DFT results

Calculations on Cu7Pb (I4/mmm, No. 139) (on the lattice of Fe7Pb) with EAM (force field) yield an arithmetic mean of the Voigt and Reuss shear moduli of 14.09 GPa, a Hill-averaged Young's modulus of 40.86 GPa, an elastic modulus C11 of 191.6 GPa, an elastic modulus C12 of 80.65 GPa, an elastic modulus C13 of 139.5 GPa and an elastic modulus C33 of 148.4 GPa.
Calculations on CsHg2GaTe4 (I222) with PET-OMat-S (machine-learned potential) yield an arithmetic mean of the Voigt and Reuss shear moduli of 5.04 GPa, a Hill-averaged Young's modulus of 12.76 GPa, a VRH Poisson's ratio of 0.266, an aggregate compressional wave velocity VP of 1.701 km/s, a polycrystalline transverse sound velocity of 0.960 km/s and a Debye temperature from elastic constants of 91.25 K.
With SevenNet-l3i5 (machine-learned potential), we obtain for Cu2C2N2TeSe (P3m1, No. 156) an arithmetic mean of the Voigt and Reuss shear moduli of 9.30 GPa, a Hill-averaged Young's modulus of 25.77 GPa, an elastic modulus C11 of 38.54 GPa, an elastic modulus C12 of 25.06 GPa, an elastic modulus C13 of 33.74 GPa and an elastic modulus C33 of 124.6 GPa.
Calculations on La3Fe2Co6Ni (R-3m, No. 166) with PET-OMat-S (machine-learned potential) yield an arithmetic mean of the Voigt and Reuss shear moduli of 20.87 GPa, a Hill-averaged Young's modulus of 57.91 GPa, an elastic modulus C11 of 111.7 GPa, an elastic modulus C12 of 82.76 GPa, an elastic modulus C13 of 63.10 GPa and an elastic modulus C33 of 131.1 GPa.